Calculated properties

Within ωB97M-V//ωB97X-D3(BJ), the gas-phase electron-impact dissociative ionization e + NiHBr → NiBr⁺ + H + 2e (remark: not checked against measurements; a ground state's spin is unsure) is found to have a minimum energy thermochemically required for the reaction at 0 K of 11.27 eV. the ionizing electron–GaH(OH2) collision in the gas phase that yields the GaH cation, a neutral H2O fragment and 2 free electrons was studied in CCSD(T)//ωB97X-D3(BJ) (remark: not checked against measurements), where its minimum energy thermochemically required for the reaction at 0 K equals 8.72 eV. the gas-phase dissociative ionization e⁻ + Te(OH)(OMe) → Te(OMe) + OH⁺ + 2 e⁻ was studied in ωB97M-V//ωB97X-D3(BJ) (remark: not checked against measurements), where its minimum energy thermochemically required for the reaction at 0 K equals 15.80 eV. Within B2GP-PLYP-D3(BJ)//ωB97X-D3(BJ), the gas-phase dissociative ionization e⁻ + MoCl3(OMe) → MoCl2(OMe) + Cl⁺ + 2 e⁻ (remark: not checked against measurements) is found to have a minimum energy thermochemically required for the reaction at 0 K of 16.35 eV. the ionizing collision of an electron with a free GeCl2 molecule producing GeCl + Cl⁺ + 2e was studied in PBE0-D3(BJ)//ωB97X-D3(BJ) (remark: not checked against measurements), where its minimum energy thermochemically required for the reaction at 0 K equals 17.04 eV. Within ωB97M-V//ωB97X-D3(BJ), the gas-phase dissociative electron attachment e⁻ + GeMeI → GeMe⁻ + I (remark: not checked against measurements) is found to have a minimum energy thermochemically required for the reaction at 0 K of 2.08 eV. the gas-phase dissociative ionization e⁻ + Mo(NtBu)(NH2)2 → Mo(NtBu)(NH2)⁺ + NH2 + 2 e⁻ was studied in r2SCAN-D4//ωB97X-D3(BJ) (remark: not checked against measurements; a ground state's spin is unsure), where its minimum energy thermochemically required for the reaction at 0 K equals 9.68 eV. Within CCSD(T)//ωB97X-D3(BJ), the ionizing collision of an electron with a free ReOBr molecule producing ReO + Br⁺ + 2e (remark: not checked against measurements; some of this molecule's thresholds have a large triples correction; a ground state's spin is unsure; lacks the spin-orbit correction) is found to have a minimum energy thermochemically required for the reaction at 0 K of 15.73 eV. the gas-phase dissociative electron attachment e⁻ + Rh(EtCp)(cod) → Rh(cod) + EtCp⁻ (cod: 1,5-cyclooctadiene) was studied in B2GP-PLYP-D3(BJ)//ωB97X-D3(BJ) (remark: not checked against measurements), where its minimum energy thermochemically required for the reaction at 0 K equals 2.62 eV. Within PBE0-D3(BJ)//ωB97X-D3(BJ), the gas-phase dissociative ionization e⁻ + SiCl2(NHMe2) → SiCl2⁺ + HNMe2 + 2 e⁻ (remark: not checked against measurements) is found to have a minimum energy thermochemically required for the reaction at 0 K of 10.71 eV. the gas-phase dissociative ionization e⁻ + Ru(OMe) → Ru + OCH3⁺ (rearranged) + 2 e⁻ was studied in PBE0-D3(BJ)//ωB97X-D3(BJ) (remark: not checked against measurements; an atom's spin-orbit lowering may be too small), where its minimum energy thermochemically required for the reaction at 0 K equals 10.00 eV. the gas-phase ion-pair formation e⁻ + CuCp(CO) → CuCp⁻ + CO⁺ + e⁻ was studied in r2SCAN-D4//ωB97X-D3(BJ) (remark: not checked against measurements; a structure keeps a stray imaginary mode), where its minimum energy thermochemically required for the reaction at 0 K equals 15.39 eV. Within ωB97M-V//ωB97X-D3(BJ), the gas-phase dissociative ionization e⁻ + SiH3CH2SiH2Me → CH3SiH2CH2SiH2 + H⁺ + 2 e⁻ (parent molecule: 1,3-disilabutane) (remark: not checked against measurements) is found to have a minimum energy thermochemically required for the reaction at 0 K of 17.37 eV. the gas-phase dissociative electron attachment e⁻ + Si(OH)(OEt) → Si(OEt) + OH⁻ was studied in B2GP-PLYP-D3(BJ)//ωB97X-D3(BJ) (remark: not checked against measurements), where its minimum energy thermochemically required for the reaction at 0 K equals 3.53 eV. Within r2SCAN-D4//ωB97X-D3(BJ), the gas-phase dissociative electron attachment e⁻ + GeMe2F → GeMe2 + F⁻ (remark: not checked against measurements; a structure keeps a stray imaginary mode) is found to have a minimum energy thermochemically required for the reaction at 0 K of 1.27 eV. the gas-phase dissociative ionization e⁻ + NMe2Pr → CH2NMe2 + C2H5⁺ + 2 e⁻ (parent molecule: N,N-dimethylpropylamine) was studied in CCSD(T)//ωB97X-D3(BJ), where its minimum energy thermochemically required for the reaction at 0 K equals 11.49 eV. the gas-phase ion-pair formation e⁻ + HfF(NMe2)3 → Hf(NMe2)3⁺ + F⁻ + e⁻ was studied in B2GP-PLYP-D3(BJ)//ωB97X-D3(BJ) (remark: not checked against measurements), where its minimum energy thermochemically required for the reaction at 0 K equals 8.92 eV. the gas-phase electron-impact dissociative ionization e + HfF4 → HfF3⁺ + F + 2e was studied in ωB97M-V//ωB97X-D3(BJ) (remark: not checked against measurements), where its minimum energy thermochemically required for the reaction at 0 K equals 14.93 eV. Within r2SCAN-D4//ωB97X-D3(BJ), the gas-phase dissociative ionization e⁻ + SiFBr → SiF + Br⁺ + 2 e⁻ (remark: not checked against measurements) is found to have a minimum energy thermochemically required for the reaction at 0 K of 15.79 eV. SiCl(NCO)⁻ formation by electron attachment to gas-phase SiCl2(NCO) with loss of a neutral chlorine atom was studied in PBE0-D3(BJ)//ωB97X-D3(BJ) (remark: not checked against measurements), where its minimum energy thermochemically required for the reaction at 0 K equals 1.71 eV. Within ωB97M-V//ωB97X-D3(BJ), the gas-phase ion-pair formation e⁻ + HfMe(NMe2) → Hf(NMe2)⁺ + CH3⁻ + e⁻ (remark: not checked against measurements; the spin-orbit correction may lower a closed shell slightly too much) is found to have a minimum energy thermochemically required for the reaction at 0 K of 8.87 eV. the gas-phase ion-pair formation e⁻ + MoCp2H → MoCp2⁺ + H⁻ + e⁻ was studied in B2GP-PLYP-D3(BJ)//ωB97X-D3(BJ) (remark: not checked against measurements), where its minimum energy thermochemically required for the reaction at 0 K equals 8.11 eV. Within r2SCAN-D4//ωB97X-D3(BJ), Ru(CO)2(NH3)⁻ formation from gaseous Ru(CO)3(NH3) by electron-induced dipolar dissociation with loss of CO⁺ (remark: not checked against measurements) is found to have a minimum energy thermochemically required for the reaction at 0 K of 14.98 eV. the ionizing collision of an electron with a free SnH2(CO) molecule producing SnH(CO) + H⁺ + 2e was studied in B2GP-PLYP-D3(BJ)//ωB97X-D3(BJ) (remark: not checked against measurements), where its minimum energy thermochemically required for the reaction at 0 K equals 16.03 eV.